Simulation summary

At the LAK on r2SCAN geometries level, an O atom (bonded to 2 In, 1 Ga and 1 Zn; 2.92 Å from the defect) at interstitial H (charge -1; as H on metal; nearest metals Ga at 1.6 Å, In at 2.8 Å, In at 3.1 Å, In at 3.3 Å and Ga at 3.3 Å) in amorphous In-Ga-Zn-O (In:Ga:Zn = 4:1:1) (remark: such values missed their lab check; a learned potential made the glass; usually not the lowest form at this charge) shows a ¹⁷O C_Q of 3.13 MHz.
According to HSE, a Zr–vacancy defect pair (Zr(Y)–v(O)) in cubic Y2O3 (charge 0, spin 1/2, on the Y site with 6 O at a mean 2.28 Å, about C1 symmetry, nucleus: O with 1 Zr at 2.14 Å and 3 Y at 2.24 to 2.30 Å, 2.14 Å from the atom with the most spin) has an a_iso(¹⁷O) of -4.13 MHz, a ¹⁷O anisotropic hfi parameter (A∥ − a)/2 of -3.77 MHz, a N↑ − N↓ in the atom's Voronoi cell of 0.054 electrons and a Np↑ − Np↓ in the atom's PAW sphere of 0.011 electrons.
At the LAK on r2SCAN geometries level, an O atom (bonded to 3 In and 1 Zn; 3.12 Å from the defect) (the higher in coupling of 2 such) at an O vacancy holding one H (charge -1; as H on metal; the missing O was bonded to 2 In and 2 Zn; nearest metals Zn at 1.8 Å, Zn at 1.9 Å, In at 2.1 Å, In at 2.6 Å and Zn at 3.7 Å) in amorphous In-Ga-Zn-O (In:Ga:Zn = 3:1:1) (remark: such values missed their lab check; a learned potential made the glass; it may ionize in a larger cell; metals trap two of the electrons, and in HSE06 such forms are almost never as stable as charge +1) shows a ¹⁷O C_Q of 1.59 MHz.
According to r2SCAN ΔSCF, a Zn atom (with a share of the trapped electrons; neighbours O at 1.96 and 1.98 Å; nearest metal Zn at 2.35 Å; 3.87 Å from the defect) at interstitial H (charge -1; as a hydroxyl; nearest metals Zn at 2.4 Å, Zn at 2.5 Å, Zn at 2.6 Å, Zn at 2.6 Å and Zn at 2.8 Å) in amorphous GaZnO_x (Ga/Zn = 1/5) (remark: not checked against measurements; a learned potential made the glass; it may ionize in a larger cell; metals trap two of the electrons, and in HSE06 such forms are almost never as stable as charge +1; includes a lasting rearrangement of the glass; without the cell's charged background, about 0.2 eV higher per unit of positive charge) has a Zn 2p BE shift vs. mean Zn BE of the defect-free film of 0.11 eV.
At the r2SCAN+rVV10 level, acetylacetone (enol) adsorbed on α-cristobalite SiO2(101) with 4.9 NH2 per nm² (undissociated, 0.61 molecules/nm²) (remark: the surface is metastable, as it has a lower form) shows a net Bader charge of the adsorbate of 0.01 e and a vacuum level shift upon adsorption of -0.05 eV.
At the HISS level, a near-interface V_Si at SiO2/relaxed Si0.5Ge0.5(001) (0.8 Å into the Si0.5Ge0.5 from interface 2, at a site bonded to 1 Ge + 2 O + 1 Si, Fermi level at the VBM of Si0.5Ge0.5, against Si) (remark: one site in one model; includes a wider rearrangement of the stack; not checked against measurements) shows an E_form(q = +2) of 3.40 eV and an E_form(q = +1) of 3.11 eV.
According to RPBE//rev-vdW-DF2, Ni(iPr-dad)2 adsorbed on Al/Ni-terminated NiAl(110) precovered with 7.3 CH3 per nm² (1.64 nm² cell, iPr-dad: 1,4-diisopropyl-1,4-diazabutadiene) (remark: the same calculation in rev-vdW-DF2 missed its lab check on clean surfaces) has a surface binding energy of the adsorbate, Eb (negative if bound) of 0.52 eV and a change in adsorption energy relative to the clean surface (positive = weaker binding) of 0.07 eV.
At the RPBE on r2SCAN geometries level, a recoiling B atom in BN (hexagonal BN structure, bonded to 3 N, 192-atom cell at 0 K, at r2SCAN+rVV10's lattice, kicked along [-0.46 -0.54 1 -0.4], 46° from pointing at a bonded neighbour, on a line that passes 1.0 Å from the N atom 1.0 Å ahead, one trajectory after a recoil of 24.8 eV) (remark: not checked against measurements) shows a highest potential energy of any trajectory frame, referenced to the ideal crystal of 19.90 eV.
At the HSE level, a Ga–H defect pair (Ga(Al)–H(i)) in w-AlN (charge 0, spin 1/2, about Cs symmetry, nucleus: Al with 4 N at 1.88 to 1.90 Å, 3.97 Å from the atom with the most spin) (remark: this charge is never the stable one; the isotropic part lacks core polarization) shows a ²⁷Al isotropic hyperfine coupling constant of 25.6 MHz and a ²⁷Al dipolar hyperfine coupling b (A∥ = a_iso + 2b) of 2.73 MHz.
At the r2SCAN+rVV10//rev-vdW-DF2 level, the surface reaction HCOOH* → HCOO* + H* over Mo(110) in the presence of 2.3 adsorbed acac groups per nm² (1.75 nm² cell, acac: acetylacetonate) (remark: not checked against measurements; the layer has a lower arrangement that the search missed) shows a reaction energy E_rxn, non-interacting separate adsorbates of -1.51 eV.
At the B3LYP-D4/C-PCM level, the first intermediate in the aqueous cleavage of the Si-Sb bond of SiF3-SbH2 (a cluster model of antimony-doped silicon) by HF (3 further explicit waters, etchant at 1 mol/L, associative path; at this point: adduct) shows a Si(central)–Sb(leaving) bond length of 2.596 Å.
At the LAK on r2SCAN geometries level, an O atom (bonded to 3 Zn at 1.90 to 1.93 Å) in amorphous GaZnO_x (Ga/Zn = 1/2) (melt-quench model no. 7, without defects) (remark: such values missed their lab check; a learned potential made the glass) shows a ¹⁷O C_Q of 4.03 MHz.
According to PBEsol on r2SCAN geometries, Y diffusing by the vacancy mechanism in Ru2Al3 (I4/mmm) (Ru sublattice, paired with V_Ru, rich limits at the elemental references or the onset of spontaneous vacancy formation, other compounds not considered) (remark: the same calculation in r2SCAN missed its lab check; an upper bound; diffusion in real samples may be far faster) has an activation energy of diffusion with equilibrium vacancies, Ru-rich of 4.88 eV and an activation energy of diffusion with equilibrium vacancies, Al-rich of 3.20 eV.
At the r2SCAN ΔSCF level, an N atom (bonded to 1 N at 1.36 Å and 3 Ti at 2.03 to 2.04 Å; bonded to the added N; in the electrode's outer plane) at N on O's site (0.7 Å outside the electrode's outer plane) in a stack of metal-insulator-metal stack of monoclinic (010) ZrO2 with (001) TiN electrodes and an additional oxygen dose of 5.5 × 10¹⁴ atoms/cm² (remark: atoms' shifts narrowly missed their lab check; one small model of the interface; includes a wider rearrangement of the stack; atoms move off their sites) shows a N 1s BE (vs. EF, calibrated to one measured line) of 397.29 eV and a N 1s XPS chemical shift from the mean line of the electrode interior in the defect-free stack of 0.11 eV.
According to r2SCAN ΔSCF, an In atom (neighbours O at 2.11, 2.12, 2.13, 2.24, 2.26 and 2.34 Å; nearest metal Zn at 2.94 Å; 2.69 Å from the defect) at interstitial H (charge +1; as a hydroxyl; nearest metals Zn at 2.5 Å, Zn at 2.5 Å, In at 2.7 Å, In at 2.7 Å and In at 2.8 Å) in amorphous InZnO_x (In/Zn = 5/1) (remark: not checked against measurements; a learned potential made the glass; without the cell's charged background, about 0.2 eV higher per unit of positive charge) has an In 3d BE shift vs. mean In BE of the defect-free film of -0.19 eV.
According to harmonic transition-state theory on optB88-vdW//rev-vdW-DF2, the reaction Hf(NH2)F4* → Hf(NH2)F3* + F* on Hf/N-terminated HfN(100) (remark: the same calculation in rev-vdW-DF2 missed its lab check on barriers) has a log10(kf/s⁻¹) at 200 °C of -1.3, a log10(kf/s⁻¹) at 300 °C of 1.1, a log10(kf/s⁻¹) at 400 °C of 2.9 and a base-10 logarithm of the per-site reverse rate constant in s⁻¹ at 300 °C and unit coverages of 5.3.
At the PBEsol on HSE06 geometries level, Be on Ga's site next to a vacancy of Ga in wurtzite GaN (P63mc) (charge -1, spin 3/2, about C1 symmetry, nucleus: Ga with 4 N at 1.93 to 1.95 Å, 3.93 Å from the atom with the most spin) (remark: the isotropic part lacks core polarization) shows an isotropic hf interaction constant a of ⁶⁹Ga of -26.8 MHz and a dipolar hyperfine coupling T(⁶⁹Ga) (A∥ = A_iso + 2T) of 1.03 MHz.
At the ωB97X-D3(BJ) level, the homogeneous gas-phase step Cu(Me-amd) + Cl ⟶ Cu(CH3NC(CH3)NCH2) + HCl, with Me-amd = N,N'-dimethylacetamidinate (Me-amd: N,N'-dimethylacetamidinate) shows a S(products) − S(reactants) at 298 K and 1 bar of 11.9 J/(mol K) and a reaction zero-point energy change ΔE_ZPE of -13.8 kJ mol⁻¹.
According to a mean-field microkinetic model on rev-vdW-DF2 (worse than guessing on published processes), Rh-on-Rh(100) thermal ALD (CpRh(cod) → O3 → H2) (doses: 10 Pa for 2 s then 100 Pa for 10 s then 100 Pa for 10 s, with 5 s purges, cod: 1,5-cyclooctadiene) (remark: this model missed its lab check; the model has no sink for the precursor's carbon, so any that stays limits growth; no sign that the precursor is stable; saturation is unsure, as dense layers rebuild the surface; the precursor may go on decomposing, so the real window may end far lower; the film may be impure) has an atomic layer deposition window, upper temperature (scanned 50–400 °C) of 400 °C.
At the r2SCAN+rVV10 level, one Sn atom on free-standing monolayer 1H-MoSe2 with O in place of one Se of the upper face (where it lands from below) shows an atoms-in-molecules (AIM) charge on Sn of 0.26 e, a Hirshfeld moment on Sn of 1.36 Bohr magnetons, a net magnetic moment (spin) of 2 Bohr magnetons and a shortest Sn–Se distance d_min of 2.63 Å.
At the RPBE on rescaled r2SCAN geometries level, a free-standing wire, 0.97 nm across and running along [110], of OsSi (Pm-3m) (24 atoms per unit cell, composition Os12Si12) (remark: not checked against measurements) shows a formation energy per atom relative to the parent bulk crystal at 0 K of 0.712 eV/atom and an excess energy normalized by the nominal surface area at 0 K of 2.13 J/m2.
At the RPBE level, a lone Ge ad-atom on Al(100) (remark: the same calculation in r2SCAN+rVV10 missed its lab check on barriers) shows a lowest hopping diffusion barrier of 0.725 eV.
According to HSE06 (partly with r2SCAN force constants) + T-matrix and Boltzmann transport, W on C's site in 4H-SiC (P63mc) (4H polytype, hexagonal (h) C site, charge +2, W relaxed off the site, like an interstitial beside a vacancy, no free-carrier scattering, averaged over directions) (remark: the same calculation in r2SCAN missed its lab check on dopants that give free carriers; the defect's scattering is probably a little low; from a small supercell, whose images affect the defect strongly) has a phonon thermal conductivity at 300 K and a defect density of 1 × 10¹⁷ cm⁻³ of 462 W/mK, a lattice component of the thermal conductivity at 300 K with 1 × 10¹⁸ defects per cm³ of 404 W/mK, a kL (300 K, defect conc. 1e19 cm⁻³) of 242 W/mK and a lattice heat conductivity for 1 × 10²⁰ defects per cubic centimetre at 300 K of 87.2 W/mK.
At the r²SCAN level, Zn diffusing by the vacancy mechanism in TiSi (Pnma) (substituting for Si, with an Si vacancy partner, cell setting b < c < a) shows a QTAIM (Bader) net atomic charge of Zn at the saddle point of -1.02 e, a transition-state zinc magnetic moment of 0.01 Bohr magnetons, a transition-state relaxation volume of 7.8 Å3, a closest Zn-Si contact in the saddle-point configuration of 2.37 Å and a closest Zn-Ti contact in the saddle-point configuration of 2.58 Å.